Calculated properties

| Compound | Case | Functional | Remark | Log10 of the gas pressure in bar (25 °C) | Log10 of the gas pressure in bar (100 °C) | Log10 of the gas pressure in bar (400 °C) |
|---|---|---|---|---|---|---|
| excess hydrogen atom in a-W36Si14N50 | energetically preferred site at half saturation, equilibrated with an ideal H2 gas reservoir, averaged over cells | r²SCAN | not checked against measurements; a site's energy may be too low, if the glass itself settled; a learned potential made the glass | -8.1 | -5.1 | 0.3 |
| excess nitrogen atom in a-Mo2C | energetically preferred site at half saturation, equilibrated with an ideal N2 gas reservoir, averaged over cells | RPBE on rescaled r2SCAN geometries | not checked against measurements; a most stable site has a host atom moved to another place, and a lower one may have been missed; a cell of the glass isn't fully settled; a learned potential made the glass | -13.6 | -9.0 | -0.9 |
| excess fluorine atom in a-Ta50C25N25 | energetically preferred site at half saturation, equilibrated with an ideal F2 gas reservoir, averaged over cells | RPBE on rescaled r2SCAN geometries | not checked against measurements; a site's energy may be too low, if the glass itself settled; a most stable site has a host atom moved to another place, and a lower one may have been missed; the glass itself settled at a site, which makes this unsure; a learned potential made the glass | -99.8 | -78.0 | -39.5 |
| excess bromine atom in a-Ti35Si22N43 | energetically preferred site at half saturation, equilibrated with an ideal Br2 gas reservoir, averaged over cells | RPBE on rescaled r2SCAN geometries | not checked against measurements; a site's energy may be too low, if the glass itself settled; a most stable site has a host atom moved to another place, and a lower one may have been missed; the glass itself settled at a site, which makes this unsure; a learned potential made the glass | -5.2 | -2.3 | 2.8 |